First-principles data

With r2SCAN, we obtain for W₂Fe (I4/mcm) an absorptive part of the interband relative permittivity at 3 eV of 25 and an absorptive part of the interband relative permittivity at 5 eV of 16.

Calculations on InGa2 (Cmmm) with r2SCAN yield an absorptive part of the interband relative permittivity at 0.5 eV of 266, an absorptive part of the interband relative permittivity at 0.75 eV of 97, an absorptive part of the interband relative permittivity at 1 eV of 70, an absorptive part of the interband relative permittivity at 1.25 eV of 57, an absorptive part of the interband relative permittivity at 1.5 eV of 39 and an absorptive part of the interband relative permittivity at 2 eV of 18.

With r2SCAN, we obtain for TaVW₂ (F-43m) an absorptive part of the interband relative permittivity at 3 eV of 20 and an absorptive part of the interband relative permittivity at 5 eV of 19.

Calculations on Sc₄SbAsSe₂ (P2/m) with r2SCAN yield an absorptive part of the interband relative permittivity at 3 eV of 8.8 and an absorptive part of the interband relative permittivity at 5 eV of 8.3.

Calculations on Rb4Au3Cd (Pmm2) with r2SCAN yield an absorptive part of the interband relative permittivity at 3 eV of 5.0 and an absorptive part of the interband relative permittivity at 5 eV of 3.0.

With r2SCAN, we obtain for BaIr2In9 (P6/mmm) an absorptive part of the interband relative permittivity at 3 eV of 13 and an absorptive part of the interband relative permittivity at 5 eV of 7.7.

With r2SCAN, we obtain for Mg2HfTa3N6 (C2/m) an absorptive part of the interband relative permittivity at 3 eV of 7.7 and an absorptive part of the interband relative permittivity at 5 eV of 3.3.

With r2SCAN, we obtain for AuAsO3 (C2/m) an absorptive part of the interband relative permittivity at 0.5 eV of 2.4, an absorptive part of the interband relative permittivity at 0.75 eV of 0.92, an absorptive part of the interband relative permittivity at 1 eV of 0.56, an absorptive part of the interband relative permittivity at 1.25 eV of 0.40, an absorptive part of the interband relative permittivity at 1.5 eV of 0.32 and an absorptive part of the interband relative permittivity at 2 eV of 0.25.

Calculations on HfRuPtGa (I-4m2) with r2SCAN yield an absorptive part of the interband relative permittivity at 0.5 eV of 5.2, an absorptive part of the interband relative permittivity at 0.75 eV of 7.7, an absorptive part of the interband relative permittivity at 1 eV of 11, an absorptive part of the interband relative permittivity at 1.25 eV of 12, an absorptive part of the interband relative permittivity at 1.5 eV of 13 and an absorptive part of the interband relative permittivity at 2 eV of 18.

With r2SCAN, we obtain for Y₄Rh₂CuGa (P4/mmm) an absorptive part of the interband relative permittivity at 0.5 eV of 74, an absorptive part of the interband relative permittivity at 0.75 eV of 32, an absorptive part of the interband relative permittivity at 1 eV of 19, an absorptive part of the interband relative permittivity at 1.25 eV of 13, an absorptive part of the interband relative permittivity at 1.5 eV of 8.4 and an absorptive part of the interband relative permittivity at 2 eV of 7.6.

Calculations on HfNbV₄ (F-43m) with r2SCAN yield an absorptive part of the interband relative permittivity at 3 eV of 18 and an absorptive part of the interband relative permittivity at 5 eV of 9.1.

Calculations on Nb₆CrGa₂ (P-62m) with r2SCAN yield an absorptive part of the interband relative permittivity at 3 eV of 20 and an absorptive part of the interband relative permittivity at 5 eV of 12.

With r2SCAN, we obtain for Nb₁₅W (Cmmm) an absorptive part of the interband relative permittivity at 3 eV of 19 and an absorptive part of the interband relative permittivity at 5 eV of 23.

With r2SCAN, we obtain for Mg₃Pd₂Ag₂ (C2/m) an absorptive part of the interband relative permittivity at 0.5 eV of 69, an absorptive part of the interband relative permittivity at 0.75 eV of 51, an absorptive part of the interband relative permittivity at 1 eV of 27, an absorptive part of the interband relative permittivity at 1.25 eV of 17, an absorptive part of the interband relative permittivity at 1.5 eV of 11 and an absorptive part of the interband relative permittivity at 2 eV of 4.2.

With r2SCAN, we obtain for Sr₂Ca₂Pd₃ (C2/m) an absorptive part of the interband relative permittivity at 0.5 eV of 55, an absorptive part of the interband relative permittivity at 0.75 eV of 34, an absorptive part of the interband relative permittivity at 1 eV of 24, an absorptive part of the interband relative permittivity at 1.25 eV of 19, an absorptive part of the interband relative permittivity at 1.5 eV of 14 and an absorptive part of the interband relative permittivity at 2 eV of 8.6.

Calculations on La2Rh3Si (R-3m) with r2SCAN yield an absorptive part of the interband relative permittivity at 3 eV of 16 and an absorptive part of the interband relative permittivity at 5 eV of 10.

Calculations on laitakarite (Bi₄Se₃) (R-3m) with r2SCAN+rVV10 yield an absorptive part of the interband relative permittivity at 3 eV of 27 and an absorptive part of the interband relative permittivity at 5 eV of 4.1.

Calculations on ThSn2 (Cmcm) with r2SCAN yield an absorptive part of the interband relative permittivity at 3 eV of 16 and an absorptive part of the interband relative permittivity at 5 eV of 10.

Calculations on Y5ZnSe4 (I4/m) with r2SCAN yield an absorptive part of the interband relative permittivity at 0.5 eV of 30, an absorptive part of the interband relative permittivity at 0.75 eV of 30, an absorptive part of the interband relative permittivity at 1 eV of 24, an absorptive part of the interband relative permittivity at 1.25 eV of 21, an absorptive part of the interband relative permittivity at 1.5 eV of 15 and an absorptive part of the interband relative permittivity at 2 eV of 8.1.

With r2SCAN, we obtain for Mg2Ga5Al (Pbam) an absorptive part of the interband relative permittivity at 3 eV of 8.1 and an absorptive part of the interband relative permittivity at 5 eV of 1.8.

With r2SCAN, we obtain for Rh₁₂Ir₃Pt (P4/mmm) an absorptive part of the interband relative permittivity at 3 eV of 16 and an absorptive part of the interband relative permittivity at 5 eV of 3.8.

With r2SCAN, we obtain for Ca3Ni4B4N3 (I4/mmm) an absorptive part of the interband relative permittivity at 3 eV of 8.4 and an absorptive part of the interband relative permittivity at 5 eV of 4.7.

Calculations on LaScTaIr2 (I-4m2) with r2SCAN yield an absorptive part of the interband relative permittivity at 3 eV of 14 and an absorptive part of the interband relative permittivity at 5 eV of 13.

Calculations on Ba₂ZnRuO₆ (Fm-3m) with r2SCAN yield an absorptive part of the interband relative permittivity at 3 eV of 6.1 and an absorptive part of the interband relative permittivity at 5 eV of 4.9.

Calculations on Pd₃PtIn₂ (Cmmm) with r2SCAN yield an absorptive part of the interband relative permittivity at 3 eV of 11 and an absorptive part of the interband relative permittivity at 5 eV of 7.3.

With r2SCAN, we obtain for CeIr2B2C (I4/mmm) an absorptive part of the interband relative permittivity at 3 eV of 14 and an absorptive part of the interband relative permittivity at 5 eV of 9.3.

With r2SCAN, we obtain for TaNi2Ir (P4/mmm) an absorptive part of the interband relative permittivity at 0.5 eV of 20, an absorptive part of the interband relative permittivity at 0.75 eV of 22, an absorptive part of the interband relative permittivity at 1 eV of 31, an absorptive part of the interband relative permittivity at 1.25 eV of 35, an absorptive part of the interband relative permittivity at 1.5 eV of 36 and an absorptive part of the interband relative permittivity at 2 eV of 52.

With r2SCAN, we obtain for LaRuGe (P4/nmm) an absorptive part of the interband relative permittivity at 3 eV of 14 and an absorptive part of the interband relative permittivity at 5 eV of 10.

With r2SCAN, we obtain for Ca8Pt2Sb (C2/m) an absorptive part of the interband relative permittivity at 3 eV of 6.2 and an absorptive part of the interband relative permittivity at 5 eV of 4.5.

With r2SCAN, we obtain for NbMoSi (Pnma) an absorptive part of the interband relative permittivity at 0.5 eV of 87, an absorptive part of the interband relative permittivity at 0.75 eV of 52, an absorptive part of the interband relative permittivity at 1 eV of 36, an absorptive part of the interband relative permittivity at 1.25 eV of 27, an absorptive part of the interband relative permittivity at 1.5 eV of 27 and an absorptive part of the interband relative permittivity at 2 eV of 23.

Calculations on YCu₄In (F-43m) with r2SCAN yield an absorptive part of the interband relative permittivity at 3 eV of 12 and an absorptive part of the interband relative permittivity at 5 eV of 7.7.

With r2SCAN, we obtain for Ba₂AuIn₃Ga₄ (P-4m2) an absorptive part of the interband relative permittivity at 3 eV of 15 and an absorptive part of the interband relative permittivity at 5 eV of 5.1.